Computed values

Formula, Space group, Method, Result, experiment
(0 1 0) Zn₁₅PdTe₁₅ surface, "Pmn2₁, no. 31", the study of adsorption in HSE06+D4 (starting from r2SCAN's structures), adsorption energy of O by HSE06+D4 1.97 eV; adsorption energy of S by HSE06+D4 0.24 eV; adsorption energy of O less that of S by HSE06+D4 1.73 eV, -
(2 1 3) V₆WRu surface, "I4/mmm, no. 139", r2SCAN meta-GGA, surface energy 3.29 J/m2, -
(1 0 0) BaCuSi surface, "P2₁3, no. 198", r2SCAN meta-GGA, surface energy 0.77 J/m2, -
SiSF₂, "Amm2, no. 38", "derived from HSE06, and from the study of self-trapping (r2SCAN+rVV10, with the carrier's self-interaction removed)", calculated band gap less the depth of the self-trapped hole's level 3.98 eV, -
BiAlTeO₆, "P312, no. 149", r2SCAN meta-GGA, electronic permittivity by r2SCAN 4.43, -
SrCaNd₂Ga₂O₈, "P2₁, no. 4", rev-vdW-DF2, formation energy -2.86 eV/atom, -
InTh₃Te₂, "Cmcm, no. 63", r2SCAN+rVV10, volume 30.8 Å³/atom, -
K₃GaSb₂, "Ibam, no. 72", r2SCAN+rVV10, net magnetic moment 0.00 μB/atom, -
SrO (strontium oxide), "P3̄m1, no. 164", r2SCAN meta-GGA, shear modulus 55 GPa; Young's modulus 137 GPa, "SrO (Fm-3m): shear modulus = 58.1 GPa (298 K), Young's modulus = 142.3 GPa (300 K, Hill average of single-crystal elastic constants)"
BeThO₃, "Pm3̄m, no. 221", r2SCAN meta-GGA, bulk modulus 250 GPa, -
HfVO4, Cmmm, r2SCAN meta-GGA, density 7.27 g/cm³; energy above competing phases 98 meV/atom; cohesive energy 6.86 eV/atom, -
Lu₃AlN, "Pm3̄m, no. 221", r2SCAN meta-GGA, calculated band gap 0.00 eV, -